First-principles data

At the r²SCAN level, Ni2PdBi4 in C2/m shows a mean net atomic charge of Ni from Bader analysis of -0.26 e, a mean net atomic charge of Pd from Bader analysis of -0.42 e and a mean net atomic charge of Bi from Bader analysis of 0.23 e.
At the r²SCAN level, TbTiSi in P4/nmm shows a ΔH_f of -0.7 eV/atom.
At the r2SCAN+rVV10 level, C13H17ClN4O3 in P-1, No. 2 shows an effective mass of holes at 19° to the b-axis of 2.3 m_0, a hole mass 20° off the a-axis of 5.5 m_0 and an out-of-plane hole effective mass (⊥ ab) of 26 m_0.
According to HSE, CdNi4O8 in R-3m has a size of the largest magnetic moment inside any nickel atomic sphere of 1.70 μB.
At the r2SCAN+rVV10 level, C6H10NO5P in P-1 shows an occupation n_2p per O atom of 5.0, a centre of gravity of the occupied O 2p states with respect to the top of the valence band of -2.69 eV, an occupation n_2p per N atom of 3.5 and a centre of gravity of the occupied N 2p states with respect to the top of the valence band of -6.19 eV.
As measured, Li2O3Se (phase not stated) has a formation enthalpy of -1031.8 kJ/mol, or -1.7823 eV/atom (298 K, solution calorimetry). At the r2SCAN+rVV10 level, Li2O3Se in P-1, No. 2 shows a ΔH_f of -1.7 eV/atom.
At the r²SCAN level, Ni3Te4 in C2/m shows a calculated bandgap of 0.0 eV.
According to r²SCAN, EuNaP2Pt2 in P63/mmc, No. 194 has a L* value of 77, a CIELAB a* of -4, a b* of 4 and a CIELAB chroma C* of 5.